Calculations on Ga$_5$PtTm(102) (P4/mmm, tetragonal) with r2SCAN meta-GGA yield a work function of 4.2 eV.